r2SCAN+rVV10 predicts that the band of the bend of OH bonded to two Al (the 5th highest in wavenumber of 7 such; 2 modes per cell) at the reacting site before the step O-H* + (O)2MoF4* → (O)3MoF3* + HF (earlier: MoF6 binds at O-H and loses F as HF, then the grafted group loses F as HF to another O-H) on hydroxylated α-Al2O3(0001), with 15.3 bridging OH per nm² (1.4 nm² cell) (remark: such values missed their lab check in r2SCAN+rVV10; less sure, as it couples to atoms that were held) has an intensity-weighted band center in the harmonic approximation of 798 cm-1. DFT (PBEsol) predicts that the band of the rock of CH3 bonded to Al (2 modes per cell) at the reacting site after the step SiMe3* → SiMe2* + Me* (earlier: SiMe3(NMe2) dissociates at its bond to NMe2) on bare Al(111) (1.1 nm² cell) (remark: such values missed their lab check in r2SCAN+rVV10; the product may have lower forms) has an intensity-weighted band center in the harmonic approximation of 625 cm-1. rev-vdW-DF2 gives the band of the Hf-N stretch of N bonded to two C and Hf (mixed with the rock of CH3 bonded to C; one mode per cell) at the reacting site before the step O-Hf(NEtMe)(OH)2* + H2O → O-Hf(OH)3* + HNEtMe (earlier: Hf(NEtMe)4 binds at O-H and loses NEtMe as HNEtMe, then H2O replaces the grafted group's NEtMe with OH, releasing HNEtMe (twice)) on α-cristobalite SiO2(101) with 4.9 single silanols per nm² (1.6 nm² cell) (remark: such values missed their lab check in r2SCAN+rVV10; less sure, as it couples to atoms that were held) an ω_harm of 557 cm-1. DFT (PBEsol) gives the band of the bend of SiH bonded to three Ru (mixed with the antisymmetric stretch of H bonded to Ru and Si; symmetric stretch of H bonded to Ru and Si; the higher in wavenumber of 2 such; one mode per cell) at the reacting site before the step SiH3* → SiH2* + H* (earlier: SiH4 dissociates at its bond to H) on clean (0001) surface of ruthenium (lateral cell size 1.0 nm²) (remark: such values missed their lab check in r2SCAN+rVV10; other bonds also changed, which the equation doesn't show) an ω_harm of 689 cm-1.